Calculated properties

crystal, system, theory, remark, result
otherwise H-terminated 4H-SiC(0001) with bilayer steps, "reaction CH3Cl(g) → CH3* + Cl* (dissociative adsorption) at two neighbouring atoms of a step's edge (bare C and bare C), 2.62 nm² cell", rev-vdW-DF2//r2SCAN+rVV10, not checked against measurements, "adsorption energy prior to reaction, negative for binding -0.27 eV; reaction energy relative to the separated reactants -2.83 eV"
"GaAs (001) (clean, c(4x4) alpha phase)", "reaction CCl4(g) → CCl3* + Cl* (dissociative adsorption; CCl3 goes to the As atom and Cl to the Ga atom) at the two atoms of one dimer (bare Ga and bare As), the dimer is the middle one of its block, 1.28 nm² cell", rev-vdW-DF2//r2SCAN+rVV10, not checked against measurements, "adsorption energy prior to reaction, negative for binding -0.51 eV; reaction energy relative to the separated reactants -1.64 eV"
"hydroxylated monoclinic HfO2(-111), with 2.3 terminal OH and 2.3 bridging OH per nm²", "reaction OH* + NH3 → NH2* + H2O (surface group's replacement), 1.31 nm² cell", HSE06-D3(BJ)//r2SCAN+rVV10, not checked against measurements, "adsorption energy prior to reaction (negative values indicate binding) -1.45 eV; reaction energy with reactants and products at infinite separation 0.69 eV; E_rxn at the preferred site among those considered (non-interacting reactants to non-interacting products) 0.50 eV; energy of the adsorbed products relative to the separated reactants, prior to desorption -0.12 eV; desorption energy of the gaseous byproduct 0.81 eV"
otherwise bare AlN(000-1) with a 2x2 array of Al adatoms, "reaction AlCl3(g) → AlCl2* + Cl* (dissociative adsorption; AlCl2 goes to the N rest atom and Cl to the Al adatom) at an adatom and the nearest rest atom (bare Al and bare N), 1.00 nm² cell", r2SCAN+rVV10, not checked against measurements, adsorption energy prior to reaction (negative values indicate binding) -5.37 eV; reaction energy relative to the separated reactants -6.10 eV
"hydroxylated α-Al2O3(0001), with 15.3 bridging OH per nm²", "reaction O-TiCl3* + H2O → O-TiCl2(OH)* + HCl (co-reactant's ligand exchange; following O-H* + TiCl4 → O-TiCl3* + HCl; the grafted Ti is bonded to one O and two OH of the surface), 1.37 nm² cell", HSE06-D3(BJ)//r2SCAN+rVV10, not checked against measurements, "adsorption energy prior to reaction (negative values indicate binding) -0.75 eV; reaction energy with reactants and products at infinite separation 0.29 eV; energy of the adsorbed products relative to the separated reactants, prior to desorption -0.32 eV; desorption energy of the gaseous byproduct 0.61 eV"
otherwise H-covered Si(001)-2×1, "reaction Si(SiH3)4(g) → Si(SiH3)3* + SiH3* (dissociative adsorption) at the two atoms of one dimer (bare Si and bare Si), 2.36 nm² cell", HSE06-D3(BJ)//r2SCAN+rVV10, not checked against measurements, adsorption energy prior to reaction (negative values indicate binding) -0.89 eV; reaction energy relative to the separated reactants -3.24 eV
dimerized Si0.5Ge0.5(100)-(2×1) with all dimer atoms singly capped by fluorine, "etch step (*Ge)(*Si)GeF2 + HF(g) → (*Si)GeF3 + *GeH (HF breaking the Ge-Ge back bond; once the site has reacted with 1 F2), at the Ge that starts bonded to F at 1.72, F at 1.78, Si at 2.40 and Ge at 2.43 Å, whose 2.43 Å bond breaks, 1.22 nm² cell", HSE06-D3(BJ)//r2SCAN+rVV10 with a ωB97M-V cluster correction, not checked against measurements; one random arrangement of the alloy, pre-reaction adsorption energy (negative = favorable) -0.48 eV; reaction energy from separated reactants to product 0.06 eV
GaF3(01-12) with a single GaF3 unit added, "ligand transfer F* + SiCl2(CH3)2 → Cl* + SiFCl(CH3)2, which hands Cl to the added Ga atom (originally bonded to 6 F), 2.01 nm² cell", HSE06-D3(BJ)//r2SCAN+rVV10, not checked against measurements, "pre-reaction adsorption energy, negative for a bound state -0.94 eV; ΔE_rxn (separated reactants → adsorbed products, before desorption) -0.36 eV; E_rxn for the most stable form of the surface found, isolated reactants to isolated products -0.79 eV"
"hydroxylated α-cristobalite SiO2(101) (single silanols, 4.9 OH/nm²)", "reaction O-H* + SiH3(NEt2) → O-SiH3* + HNEt2 (first ligand exchange), 1.63 nm² cell", r2SCAN+rVV10, not checked against measurements, "adsorption energy prior to reaction (negative values indicate binding) -0.83 eV; reaction energy with reactants and products at infinite separation -0.65 eV; E_rxn at the preferred site among those considered (non-interacting reactants to non-interacting products) -0.72 eV; energy of the adsorbed products relative to the separated reactants, prior to desorption -1.39 eV; desorption energy of the gaseous byproduct 0.74 eV"
bare GaP(110) surface, "etch step PF3(g) → F (on 1 Ga) + PF2 (on 1 P) (PF3 breaking its P-F bond), 1.25 nm² cell", RPBE//r2SCAN+rVV10, not checked against measurements, "pre-reaction adsorption energy, negative for a bound state 0.14 eV; reaction energy from the separated reactants to the product 0.32 eV"
"H/InN(0001), with the reaction site excluded from the H coverage", "reaction AlCl3(g) + NH2* → NH(AlCl2)* + HCl(g) (exchange with a surface group; the two bonds swap partners) at a surface In atom, H on three top atoms in four, a neighbouring In bears H, 1.30 nm² cell", rev-vdW-DF2//r2SCAN+rVV10, not checked against measurements; the surface rearranged as it relaxed, "adsorption energy prior to reaction, negative for binding -2.28 eV"
β-Si3N4(0001) with NH2 and NH coverages of 6.0 and 6.0 nm⁻², "etch step (*N)SiF3 + PF3(g) → *N(PF2) + SiF4(g) (PF3 breaking the last Si-N back bond; once the site has reacted with 2 HF), 1.50 nm² cell", HSE06-D3(BJ)//r2SCAN+rVV10 with a ωB97M-V cluster correction, not checked against measurements, pre-reaction adsorption energy (negative = favorable) -0.34 eV; ΔE_rxn with reactants and products at infinite separation 0.11 eV; ΔE (separated reactants → adsorbed products) -0.15 eV
OH-functionalized amorphous InGaZnO4 (6.9 groups/nm²), "reaction O-H* + InCl3 → O-InCl2* + HCl (first ligand exchange), 1.16 nm² cell", RPBE//r2SCAN+rVV10, "not checked against measurements; a more strongly bound state lies off this path; one patch of a glass that a learned potential made; the gas binds more strongly elsewhere, from where a barrier would be higher", adsorption energy prior to reaction (negative values indicate binding) -0.64 eV
bare MgO(100), "ligand transfer O* + WOF4 → O-WOF3* + F*, which hands F to a top Mg atom (originally bonded to 5 O), 1.41 nm² cell", ωB97M-V//r2SCAN+rVV10, not checked against measurements, "pre-reaction adsorption energy, negative for a bound state -2.83 eV; reaction energy from the separated reactants to the product -0.38 eV"
CuCl(110) surface, "ligand transfer Cl* + Zn(CH3)2 → CH3* + ZnCl(CH3), which hands CH3 to a top Cu atom (originally bonded to 3 Cl), 1.60 nm² cell", r2SCAN+rVV10, "not checked against measurements; the whole slab distorted, so it may not be the real surface", "pre-reaction adsorption energy, negative for a bound state -0.89 eV; ΔE_rxn (separated reactants → adsorbed products, before desorption) -0.53 eV; E_rxn for the most stable form of the surface found, isolated reactants to isolated products 0.06 eV"
InF3(01-12) surface, "ligand transfer F* + AlCl(CH3)2 → CH3* + AlFCl(CH3), which hands CH3 to a top In atom (originally bonded to 6 F; already with 2 CH3 in place of as many F), 1.17 nm² cell", RPBE//r2SCAN+rVV10, not checked against measurements, "pre-reaction adsorption energy, negative for a bound state -1.40 eV"